Calculations on the reaction H(surface) + HF(g) → F(surface) + H2(g) on F-substituted H/4H-SiC(000-1) (one H atop each outermost C, 1.0 H per nm² replaced) (cell area 0.98 nm²) with RPBE//r2SCAN+rVV10 (remark: r2SCAN+rVV10 missed its lab check on metals; on the hexagonally stacked one of this polytype's two terraces) yield a mean reaction energy between zero coverage and this coverage of 1.44 eV.
Calculations on the reaction NH3(g) → N(surface) + 3/2 H2(g) on initially clean Mo(211) after adsorption of 6.2 N atoms per nm² (cell area 0.97 nm²) with rev-vdW-DF2//r2SCAN+rVV10 (remark: r2SCAN+rVV10 missed its lab check; r2SCAN+rVV10's magnetism here may be an artefact) yield a mean reaction energy between zero coverage and this coverage of -0.75 eV.
Calculations on the reaction OH(surface) + HCl(g) → Cl(surface) + H2O(g) on GaN(10-10), with one OH on each top Ga and one H on each top N, after replacing 4.1 OH per nm² by Cl (0.99 nm² cell) with HSE06//r2SCAN+rVV10 (remark: not checked against measurements) yield a mean reaction energy between zero coverage and this coverage of -0.48 eV and a mean reaction energy between 2.0 nm⁻² and this coverage of -0.43 eV.
Calculations on the reaction 1/2 S2(g) → S(surface) on initially clean Ru(10-10) after adsorption of 13.1 S atoms per nm² (cell area 0.92 nm²) with r2SCAN+rVV10 (remark: this method missed its lab check; a rebuilt layer, which a real surface needn't reach; r2SCAN+rVV10's magnetism here may be an artefact) yield a mean reaction energy between zero coverage and this coverage of -2.48 eV and a mean reaction energy between 8.7 nm⁻² and this coverage of -0.56 eV.
Calculations on the reaction F(g) → F(surface) on Si(111):F with one F on every top-layer Si atom, plus 5.2 adsorbed F per nm² (cell area 1.15 nm²) with RPBE//r2SCAN+rVV10 (remark: r2SCAN+rVV10 missed its lab check on metals; a rebuilt layer, which a real surface needn't reach) yield a mean reaction energy between zero coverage and this coverage of -4.41 eV.
Calculations on the reaction HF(g) → HF(surface, split or whole) on initially pristine α-Al₂O₃(1-102) with HF adsorbed at 8.2 nm⁻² (cell area 1.22 nm²) with (RPA+rSE)@PBEsol//r2SCAN+rVV10 (remark: not checked against measurements) yield a mean reaction energy between zero coverage and this coverage of -2.17 eV.
With r2SCAN+rVV10, we obtain for the reaction 1/2 Cl2(g) → Cl(surface) on bare ZrN(100) following chlorine adsorption, 4.8 × 10¹⁴ cm⁻² Cl added (cell area 0.84 nm²) (remark: not checked against measurements) a mean reaction energy between zero coverage and this coverage of -3.30 eV and a mean reaction energy between 2.4 nm⁻² and this coverage of -3.16 eV.
With rev-vdW-DF2//r2SCAN+rVV10, we obtain for the reaction 1/2 I2(g) → I(surface) on initially bare Ir(100), after adsorbing 13.6 I per nm² (1.18 nm² cell) (remark: r2SCAN+rVV10 missed its lab check; a rebuilt layer, which a real surface needn't reach) a mean reaction energy between zero coverage and this coverage of -1.09 eV and a mean reaction energy between 10.2 nm⁻² and this coverage of -0.31 eV.